Computed values

- RuIr (R-3m, no. 166), indium-on-iridium substitution (InIr), sublattice concentration 1/16: MACE-MPA-0 (machine-learned potential) energy of substitution 0.97 eV